Simulation summary

## W2S3Se (No. 156), P on the S site (site 1 of 3), 8.33% P
DFT (LDA) results
calculated largest spacing between adjacent energy levels near the Fermi level: 0.317 eV
calculated energy separation between the highest filled and lowest empty states: 0.000 eV

## Nb2PdO3S3 (No. 8), neutral O vacancy (site 2 of 3), 27-atom cell, from the pure elements
DFT (LDA) results
ΔEf: 3.68 eV

## Co4Cu (Immm), (001) surface, 18.2 Å film
MEAM (force field) results
surface energy per unit area: 2.02 J/m^2

## Zn2SnSiO6 (R3)
SevenNet-l3i5+D3(BJ) (machine-learned potential) results
K0: 157 GPa

## CeRu2Si2 (I4/mmm), (100) surface, 4.2 Å film
DFT-PBEsol results
mean nearest-neighbour (NN) spacing: 2.401 Å
slab thickness between the outermost nuclei: 2.838 Å
shortest interatomic distance: 2.376 Å

## PbCdSSe (R3m), neutral Se vacancy, 28-atom cell, from the pure elements
PET-OMAD-S (machine-learned potential) results
ΔEf: 2.10 eV

## BiCdS2Br (No. 12), (100) facet, 6.6 Å film
HSE06@PBE results
ionisation energy: 5.69 eV

## Ga2Nb3 (No. 127), neutral Ga vacancy, 30-atom cell, Ga-rich
DFT (r2SCAN) results
ΔEf: 3.55 eV